DFT results

CaMoO$_4$(001)/Ni(111) interface by r2SCAN+rVV10 => interfacial distance 1.53 Å
corundum-type Ga$_2$O$_3$(0001)/Fe(110) interface by r2SCAN+rVV10 => interfacial distance 1.84 Å
TiAl(101) on NiSi2(110) (fluorite structure) by r2SCAN+rVV10 => interfacial distance 2.12 Å
Bi(0001) on TiO2(101) (rutile structure) by r2SCAN+rVV10 => interfacial distance 2.56 Å
NiGe(011)/Pt$_3$Sn(111) interface by r2SCAN+rVV10 => interfacial distance 1.90 Å
YVO$_4$(110)/Tl(0001) interface by r2SCAN+rVV10 => interfacial distance 2.51 Å
Y$_2$Si$_2$O$_7$(111)/W(110) interface by r2SCAN+rVV10 (remark: the interface didn't stay intact) => interfacial distance 1.45 Å
YTaO$_4$(010)/TiAl(101) interface by r2SCAN+rVV10 => interfacial distance 1.49 Å